Crystal & Method & Remark & Frozen-ion inverse interfacial capacitance [m²/F] & Added EOT (electronic response only) [Å] \\
\hline
LiTaO$_{3}$ (11$\bar{2}$0) on top of Rh (110) & r2SCAN+rVV10 & an idealized interface; this method failed its lab check & -1.4 & -0.5 \\
BeO (11$\bar{2}$0) on top of Fe (100) & r2SCAN+rVV10 & an idealized interface; this method failed its lab check & -0.1 & 0.0 \\
cubic BN (110) on top of Pd (100) & r2SCAN+rVV10 & an idealized interface; this method failed its lab check & -1.6 & -0.5 \\
AlGaN$_{2}$ (010) on top of HfN (100) & r2SCAN+rVV10 & an idealized interface; this method failed its lab check & -0.6 & -0.2 \\
ScAl$_{3}$N$_{4}$ (010) on top of Au (111) & r2SCAN+rVV10 & an idealized interface; this method failed its lab check & -1.5 & -0.5 \\
epitaxial SrTiO$_{3}$ on top of Si (001), with 6 added O atoms & r2SCAN+rVV10 & an idealized interface; not checked against measurements & 15.6 & 5.4 \\
amorphous Si$_{3}$N$_{4}$ on top of Si (111), slab 3 of 3 & r2SCAN+rVV10 & an idealized interface; not checked against measurements & 1.8 & 0.6 \\
La$_{2}$Si$_{2}$O$_{7}$ (001) on top of Al (100) & r2SCAN+rVV10 & an idealized interface; this method failed its lab check & 2.0 & 0.7 \\